Calculated properties

FrScSe2 (space group P63/mmc), (11-20) surface plane, 6.0 Å film
functional: hybrid DFT (HSE06)
ionization energy: 4.2 eV

VAlF5 (space group Immm), (0 0 1) surface plane, 3.8 Å film
functional: HSEsol
ionization energy: 8.9 eV

BiSF, two-dimensional (2D) nanosheet
functional: hybrid DFT (HSE06)
remark: doubtful
ionization energy: 7.6 eV

SC16 gallium(III) arsenide (space group Pa-3), (0 0 1) surface plane, 10.4 Å film
functional: DFT (PBEsol)
ionization energy: 4.8 eV
experimental value: GaAs (F-43m): ionisation energy 5.4 eV ((001) face, c(2x8) reconstruction, corrected value, ultraviolet photoemission)

SnPt3S4Se4 (space group Cm), two-dimensional (2D) nanosheet, 2 layers
functional: TASK
remark: doubtful
ionization energy: 6.0 eV

LiAgMoO4 (space group I-4), (1 0 0) surface plane, 10.1 Å film
functional: hybrid DFT (HSE06)
ionization energy: 8.1 eV

BaCdO2 (space group Pnma), (001) surface, 17.9 Å film
functional: HSE03
ionization energy: 5.9 eV

Hg2SeTe (space group Pmn21), (0 1 0) surface plane, 9.0 Å film
functional: TASK
ionization energy: 5.2 eV

Cd2Zn3S2Se3 (space group Imm2), (1 0 0) surface plane, 8.0 Å film
functional: hybrid DFT (HSE06)
ionization energy: 6.3 eV

pyrite-type iron ditelluride (space group Pa-3), (0 0 1) surface plane, 6.2 Å film
functional: DFT (PBEsol)
ionization energy: 4.6 eV

BaCu2S2 (space group Pnma), (0 0 1) surface plane, 5.1 Å film
functional: hybrid DFT (HSE06)
ionization energy: 4.5 eV

cadmium(II) bromide (space group P63mc), two-dimensional (2D) nanosheet, 4 layers
functional: HSE12s
ionization energy: 8.2 eV

PbPo (space group Fm-3m), (110) surface, 7.0 Å film
functional: TASK
ionization energy: 4.2 eV

MgCuP (space group F-43m), (110) surface, 10.2 Å film
functional: DFT (PBEsol)
ionization energy: 3.7 eV

Rb2Cu2HfTe4 (space group C2/m), (0 1 0) surface plane, 8.3 Å film
functional: hybrid DFT (HSE06)
ionization energy: 4.4 eV

Ga5P2Sb3 (space group R3m), (11-20) surface plane, 4.1 Å film
functional: DFT (PBEsol)
ionization energy: 5.1 eV

AgBSe2, aluminum-for-boron substitution (Al_{B}) in a sheet, 1 in 8
functional: r2SCAN+D3(BJ)
remark: doubtful
ionization energy: 5.7 eV

zirconium monotelluride, neutral zirconium antisite on the tellurium site (Zr_{Te}) in a sheet, 36-atom cell
functional: hybrid DFT (HSE06)
remark: doubtful
ionization energy: 3.8 eV

MnPt3O8 (space group R-3m), two-dimensional (2D) nanosheet, 2 layers
functional: DFT (r2SCAN)
remark: not the ground state
ionization energy: 7.5 eV

germanium phosphide, two-dimensional (2D) nanosheet
functional: TASK
ionization energy: 5.9 eV

In3AlN2As2 (space group Cm), (010) surface, 9.1 Å film
functional: DFT (PBEsol)
ionization energy: 4.6 eV

Ag4SiSe4 (space group Cm), (010) surface, 17.6 Å film
functional: DFT (r2SCAN)
ionization energy: 5.6 eV

cubic zinc peroxide, (1 1 0) surface plane, 5.2 Å film
functional: DFT (r2SCAN)
ionization energy: 5.5 eV

Cd4SSe2Te (space group I-42m), (1 0 0) surface plane, 12.2 Å film
functional: HISS
remark: doubtful: the cell's symmetry or starting geometry may have kept it from a lower structure
ionization energy: 5.2 eV